{"compound": "freestanding (001)-oriented monoclinic ZrO2 (P21/c) thin film with a thickness of 6 cation layers", "system": "exchange of one O for 2 F on both faces, 1 per face per 27 Å² cell", "method": "HSE06 on r2SCAN+rVV10 geometries", "remark": "not checked against measurements; the k-mesh can miss a band edge", "ionisation energy (mean of both faces) [eV]": 8.37, "electron affinity (mean of both faces) [eV]": 3.17, "calculated band gap (counting any surface states) [eV]": 5.20}
{"compound": "slab model of the tetragonal HfO2 (101) surface (P42/nmc, free-standing, 5 cation layers)", "system": "each surface loses 4 O per 45 Å² cell and gains 2 F per O lost, hkl referred to a 3.6 × 3.6 × 5.2 Å cell", "method": "r2SCAN+rVV10", "remark": "the same calculation in HSE06 missed its lab check; it may have no barrier to the lower form; only metastable; the k-mesh can miss a band edge", "ionisation energy (from the bulk band edge, mean of both faces) [eV]": 9.79}
{"compound": "slab model of the tetragonal Hf0.5Zr0.5O2 (101) surface (P42/nmc, free-standing, 5 cation layers)", "system": "indexed with a = 3.6 Å, b = 3.6 Å, c = 5.2 Å, alternating Hf/Zr layers, no adsorbates", "method": "one-shot HSE06 on r2SCAN+rVV10 orbitals and geometries", "remark": "not checked against measurements; the k-mesh can miss a band edge", "ionisation energy (mean of both faces) [eV]": 7.88, "electron affinity (mean of both faces) [eV]": 2.25, "calculated band gap (counting any surface states) [eV]": 5.63}